DFT results

crystal, symmetry, method, root-mean-square Fermi velocity [10⁵ m/s], plasma frequency along a [eV], plasma frequency along b [eV], plasma frequency along c [eV]
CaAu4Ge2, C2/m, r²SCAN, 8.68, 4.97, 4.16, 3.38
Pd4InGe, Pmc21, r²SCAN, 5.68, 4.36, 2.68, 3.32
V3C, "P6_322, hexagonal", r²SCAN, 2.38, 2.61, 2.61, 3.80
YSc3Ni4, R-3m, r²SCAN, 4.52, 4.76, 4.76, 4.42
Lu2CoGa8, P4/mmm, r²SCAN, 7.40, 5.84, 5.84, 3.54
SrCaAl4, "F-43m, cubic", r²SCAN, 7.94, 5.62, 5.62, 5.62
1T-TiTe2, P-3m1, r²SCAN, 4.70, 3.56, 3.56, 2.15
Ti2ZnN, "P6_3/mmc, hexagonal", r²SCAN, 3.79, 4.02, 4.02, 2.65
Cr3Si-type Nb3Sb, -, r²SCAN, 3.49, 2.37, 2.37, 2.37
Zr3Nb2Ge3, "P6_3/mcm, hexagonal", r²SCAN, 2.94, 2.04, 2.04, 3.46
ScZrN2, "R-3m, rhombohedral", r²SCAN, 8.79, 6.54, 6.54, 6.30
Cr2GaC, "P6_3/mmc, hexagonal", r²SCAN, 2.72, 2.86, 2.86, 1.32
ScHf, "P-6m2, hexagonal", r²SCAN, 3.09, 3.44, 3.44, 3.50
V3B4, "Immm, orthorhombic", r²SCAN, 4.48, 5.21, 4.60, 4.71
Sr2CoAl8, P4/mmm, r²SCAN, 6.17, 4.69, 4.69, 2.31
Rh4Si3As, "Pm, monoclinic", r²SCAN, 5.84, 1.65, 5.16, 2.33
Sr6Nb7O21, "R-3, rhombohedral", r²SCAN, 5.72, 3.76, 3.76, 3.68
Sc2OsAu, "Fm-3m, cubic", r²SCAN, 6.52, 5.90, 5.90, 5.90
Pt5ZnAs, P4/mmm, r²SCAN, 4.84, 4.26, 4.26, 4.14
V4CN, "C2/m, monoclinic", r²SCAN, 3.45, 4.25, 3.98, 4.06
Sc3Ge, "Pm-3m, cubic", r²SCAN, 4.02, 3.33, 3.33, 3.33
Zr2CoAl8, "P4/mmm, tetragonal", r²SCAN, 6.65, 5.14, 5.14, 2.58
LiMgZr, "P4/nmm, tetragonal", r²SCAN, 4.91, 4.22, 4.22, 2.78
Zr3B4, Immm, r²SCAN, 4.59, 5.47, 3.86, 3.20
Sc2AlB2, Cmmm, r²SCAN, 5.45, 4.92, 3.28, 3.31
Hf3GeC2, P63/mmc, r²SCAN, 7.49, 5.15, 5.15, 4.45
MoAlSi, "P3_212, trigonal", r²SCAN, 2.92, 2.43, 2.43, 3.84
V3Zn, Pm-3n, r²SCAN, 1.73, 2.53, 2.53, 2.53
ZrNb2C3, "Immm, orthorhombic", r²SCAN, 7.47, 6.23, 6.51, 5.53
LaRhAl6, "P4/mmm, tetragonal", r²SCAN, 7.40, 4.81, 4.81, 3.85
Lu4Ni2C5, "Pmm2, orthorhombic", r²SCAN, 4.34, 4.35, 1.00, 1.86
Li6TlIn3, P21/m, r²SCAN, 7.65, 4.43, 5.18, 4.14